Computed values

Y4InSe3 (space group Cmmm) was studied in r2SCAN+rVV10, where its band centre from the Fermi level (filled shells, Se 4p) equals -4.91 eV.
tetragonal Y4AsSe3 (space group I4/mmm) was studied in r2SCAN, where its band centre from the Fermi level (filled shells, Se 4p) equals -5.22 eV.
monoclinic Y3GeTe2 (space group C2/c) was studied in r2SCAN+rVV10, where its band centre from the Fermi level (filled shells, Te 5s) equals -12.60 eV, its electrons per atom (filled shells, Te 5p) equals 4.5 and its band centre from the Fermi level (filled shells, Te 5p) equals -4.27 eV.
Within r2SCAN+rVV10, orthorhombic ordered InSb0.75P0.25 (space group Pmm2) is found to have a band centre from the Fermi level (filled shells, Sb 5p) of -2.63 eV, an electrons per atom (filled shells, P 3p) of 3.8 and a band centre from the Fermi level (filled shells, P 3p) of -3.24 eV.
HfSiTe (space group P4/nmm) was studied in r2SCAN+rVV10, where its band centre from the Fermi level (filled shells, Te 5p) equals -3.14 eV.
Within r2SCAN+rVV10, In3Te (space group R-3m) is found to have a band centre from the Fermi level (filled shells, Te 5p) of -3.31 eV.
Ag3InCl8 (space group C2/m) was studied in r2SCAN+rVV10, where its band centre from the Fermi level (filled shells, Cl 3p) equals -2.87 eV.
SnTe (space group Cmcm) was studied in r2SCAN+rVV10, where its band centre from the Fermi level (filled shells, Te 5p) equals -2.86 eV.
Within r2SCAN+rVV10, AuGeTe4 (space group C2/m) is found to have a band centre from the Fermi level (filled shells, Te 5s) of -11.55 eV, an electrons per atom (filled shells, Te 5p) of 4.1 and a band centre from the Fermi level (filled shells, Te 5p) of -3.33 eV.
monoclinic Cu2Te2Se5 (space group C2/m) was studied in r2SCAN+rVV10, where its band centre from the Fermi level (filled shells, Se 4p) equals -3.47 eV.
Within r2SCAN+rVV10, monoclinic Y6GeBi2Te3 (space group C2/m) is found to have a band centre from the Fermi level (filled shells, Te 5p) of -4.25 eV.
Within r2SCAN+rVV10, telluronevskite (Bi3TeSe2) (space group P-3m1) is found to have a band centre from the Fermi level (filled shells, Te 5p) of -2.91 eV, an electrons per atom (filled shells, Se 4p) of 4.5 and a band centre from the Fermi level (filled shells, Se 4p) of -3.26 eV.
Within r2SCAN+rVV10, triclinic CsAg2P2Se6 (space group P-1) is found to have a band centre from the Fermi level (filled shells, Se 4p) of -2.55 eV.
orthorhombic RhGeTe4 (space group Cmc21) was studied in r2SCAN+rVV10, where its band centre from the Fermi level (filled shells, Te 5s) equals -11.38 eV, its electrons per atom (filled shells, Te 5p) equals 4.0 and its band centre from the Fermi level (filled shells, Te 5p) equals -3.08 eV.
rhombohedral Y8P3SeS4 (space group R-3m) was studied in r2SCAN, where its band centre from the Fermi level (filled shells, S 3p) equals -5.27 eV.
monoclinic silver antimony selenide (space group Cm) was studied in r2SCAN+rVV10, where its band centre from the Fermi level (filled shells, Se 4p) equals -3.32 eV.
rhombohedral Tl2RhCl6 (space group R-3) was studied in r2SCAN+rVV10, where its band centre from the Fermi level (filled shells, Cl 3p) equals -2.39 eV.
hexagonal Y4SnC2Bi (space group P-6m2) was studied in r2SCAN, where its band centre from the Fermi level (filled shells, C 2p) equals -1.77 eV, its electrons per atom (filled shells, Bi 6s) equals 1.7, its band centre from the Fermi level (filled shells, Bi 6s) equals -11.08 eV, its electrons per atom (filled shells, Bi 6p) equals 3.5 and its band centre from the Fermi level (filled shells, Bi 6p) equals -2.66 eV.
hexagonal La2NiAs2 (space group P63/mmc) was studied in r2SCAN, where its band centre from the Fermi level (filled shells, As 4s) equals -10.48 eV, its electrons per atom (filled shells, As 4p) equals 3.9 and its band centre from the Fermi level (filled shells, As 4p) equals -2.56 eV.
YAgAs2 (space group P4/nmm) was studied in r2SCAN, where its band centre from the Fermi level (filled shells, As 4p) equals -2.71 eV.
monoclinic Y6Sb5Te (space group C2/m) was studied in r2SCAN+rVV10, where its band centre from the Fermi level (filled shells, Te 5s) equals -12.43 eV, its electrons per atom (filled shells, Te 5p) equals 4.6 and its band centre from the Fermi level (filled shells, Te 5p) equals -4.09 eV.
Within r2SCAN+rVV10, monoclinic Sn3Se3S (space group P21/m) is found to have a band centre from the Fermi level (filled shells, S 3p) of -3.74 eV.
Within r2SCAN+rVV10, rhombohedral Ag6BiCl12 (space group R-3) is found to have a band centre from the Fermi level (filled shells, Cl 3p) of -2.70 eV.
Within r2SCAN, Pt2Ga2Bi (space group I4/mmm) is found to have a band centre from the Fermi level (filled shells, Bi 6s) of -10.73 eV, an electrons per atom (filled shells, Bi 6p) of 3.0 and a band centre from the Fermi level (filled shells, Bi 6p) of -3.36 eV.